Compound & Symmetry & System & Method & Atomic volume [Å3/atom] \\
\hline
AgFeF4 & Cmmm, #65 & -0.5% uniaxial strain along [100] & PBE+U & 15.1 \\